Simulation summary

C$_{10}$H$_{20}$N$_6$NiO$_8$S$_2$ (P-1, No. 2), pressurized to 2 GPa by rVV10 (remark: without LO-TO splitting) → highest zone-center phonon frequency 3215 cm⁻¹
PtCd8 (I4/mmm) by DFT-PBEsol (remark: without LO-TO splitting) → highest zone-center phonon frequency 134 cm⁻¹
RhCo$_2$Cu$_2$Al$_5$ (C2/m, No. 12) by MACE-MPA-0 (machine-learned potential) (remark: without LO-TO splitting) → highest zone-center phonon frequency 349 cm⁻¹
Ta$_2$CuCS$_2$ (P3m1, No. 156) by SevenNet-0 (machine-learned potential) (remark: without LO-TO splitting) → highest zone-center phonon frequency 451 cm⁻¹
InMgTiCl$_6$ (P312, No. 149) by DFT-PBEsol (remark: without LO-TO splitting) → highest zone-center phonon frequency 334 cm⁻¹
Tl2NiCl5 (I4mm) by DFT-PBEsol (remark: without LO-TO splitting) → highest zone-center phonon frequency 362 cm⁻¹
ordered Li$_{0.5}$Na$_{0.5}$BiTe$_2$ (P2/m, No. 10) by DFT-PBEsol (remark: without LO-TO splitting) → highest zone-center phonon frequency 170 cm⁻¹
LiBiO3 (R3c), on the lattice of LiNbO3 by DFT-PBEsol (remark: without LO-TO splitting) → highest zone-center phonon frequency 669 cm⁻¹